Simulation summary

r2SCAN meta-GGA predicts that B11Cu44Ni16Zr29 metallic glass (remark: a learned potential made the glass) has a harmonic heat capacity (500 K) of 0.371 J/(g K) and a harmonic heat capacity (600 K) of 0.375 J/(g K).

r2SCAN meta-GGA gives B20Co46Fe29Ta5 metallic glass (remark: a learned potential made the glass) a harmonic heat capacity (500 K) of 0.433 J/(g K) and a harmonic heat capacity (600 K) of 0.440 J/(g K).